Calculated properties

1. CuCo2Sn2 [Pmma], Al substituting for Sn (6-fold site), 25% Al: BLYP density of electronic states g(E) within roughly 0.4 eV on either side of the Fermi level 0.741 states/eV per atom, near-E_F spin polarization -9.54 %, total spin moment m_s of the cell 1.027 μ_B, largest local spin magnetic moment μ_spin 0.328 μ_B
2. F₆MoZn [C2/m, no. 12]: r²SCAN+rVV10 V/N 12.7 A^3/atom
3. (0 1 0)-oriented Ga₂S₂Te surface [Cc, no. 9], 6.9 Å film: HSEsol IP 6.09 eV
4. Nb14WMn [P4/mmm], neutral Nb vacancy (site 2 of 5), 32-atom cell, from the pure elements: DFT-PBEsol formation enthalpy 2.41 eV
5. GeRh₂SiSr [Cmme, no. 67], As at the Si position (As(Si)), 1 in 6: DFT-HSE06 substitution energy E_sub 0.24 eV
6. Ga2SeS [R3m], Cl substituting for Se, 1 in 7: rev-vdW-DF2 (remark: doubtful) total spin moment m_s of the cell 0.424 μ_B, largest local spin magnetic moment μ_spin 0.012 μ_B
7. I₆VZr [P3̄1m, no. 162], Br at the I position (Br(I)), 1 in 18: rVV10 (remark: not the ground state) total spin moment m_s of the cell 9 μ_B, largest local spin magnetic moment μ_spin 2.536 μ_B
8. Zr3GeO8 [I-42m], Pt substituting for Zr (4-fold site), 1 in 12: HSEsol calculated largest gap near E_F 3.871 eV, calculated HOMO-LUMO gap 3.871 eV
9. (112̄0)-oriented BiSSc₂ surface [R3̄m, no. 166], 5.7 Å film: MACE-MPA-0 (machine-learned potential) surface energy per unit area 0.76 J m-2
10. (1 0 0)-oriented Co₅Ti surface [Cmmm, no. 65], 5.2 Å film: BEEF-vdW (remark: doubtful) net spin moment 1.11 Bohr magnetons per atom
11. MoS₃SeTa [P3m1, no. 156], Bi at the Se position (Bi(Se)) (next to 3 Ta), 1 in 6: rVV10 density of electronic states g(E) within roughly 0.4 eV on either side of the Fermi level 0.366 states/eV per atom
12. Ga₃Mn₂ [P4/m, no. 83], Sn at the Ga position (Sn(Ga)) (next to 8 Ga and 4 Mn), 1 in 18: DFT-r2SCAN (remark: doubtful) total spin moment m_s of the cell 38.99 μ_B
13. MgPtZr₂ [P4mm, no. 99], neutral Zr vacancy (V(Zr)) (13-fold site), 32-atom cell, from the pure elements: r²SCAN+SOC (remark: doubtful: it includes the strain energy of another functional's geometry) formation enthalpy 3.61 eV
14. BaSe₃ [Pc, no. 7], Bi at the Se position (Bi(Se)) (site 3 of 3), 1 in 24: DFT (LDA) (remark: doubtful: it includes the strain energy of another functional's geometry) substitution energy E_sub 0.67 eV
15. O₇Sc₂V₂ [C2/m, no. 12]: DFT-PBEsol (remark: doubtful: the cells may differ in a second way, such as a distortion that only some of them made, so their differences needn't come from the stated change) calculated electronic band gap 0.18 eV
16. Br₂Cl₆MoW [Imm2, no. 44]: DFT-HSE06 calculated electronic band gap 1.02 eV